DFT results

Hf₃Cu₂Ga₄ [Cm]; DFT (r2SCAN); heat of formation: -0.46 eV atom⁻¹
TlInRe₂O₈ [P3̄m1]; DFT (r2SCAN); heat of formation: -1.57 eV atom⁻¹